Simulation summary

compound; case; method; ¹⁴N isotropic hyperfine coupling constant [MHz]; ¹⁴N anisotropic hyperfine constant b (A∥ = a + 2b) [MHz]; ¹⁴N quadrupole coupling constant e²qQ/h [MHz]; quadrupole asymmetry parameter; ∫(ρ↑ − ρ↓) dV over the atom's Voronoi cell [electrons]; s-orbital spin population in the atom's PAW sphere [electrons]
w-AlN; hydrogen–titanium complex (Hᵢ–Ti_Al), charge -2, spin 1, about Cs symmetry, nucleus: N with 3 Al at 1.81 to 1.84 Å and 1 Ti at 2.19 Å, 2.19 Å from the atom with the most spin; HSE06 hybrid DFT; -2.20; -0.48; -0.29; 0.86; 0.048; -0.002